DFT results

When Ru at the Ir/TaN coincidence phase boundary, (111) plane of Ir against the N-terminated (0001) plane of WC-type TaN (one solute atom per 1.02 nm², with TaN strained 2.7% and 2.7% to fit a 16:13 surface-cell match at 13.9° rotation) is calculated with r2SCAN meta-GGA (remark: not checked against measurements; an idealized interface, with no sites tried inside the TaN), the solute segregation energy to the lowest-energy site from a substitutional site in bulk Ir (negative if bound) is -0.10 eV.
When Sn at the fcc Ir Σ9 (114)[1-10] symmetric tilt GB (solute coverage of one atom per 1.25 nm²) is calculated with DFT (PBEsol) (remark: the same calculation in r2SCAN missed its lab check), the solute segregation energy to the lowest-energy site from a substitutional site in bulk Ir (negative if bound) is -1.28 eV.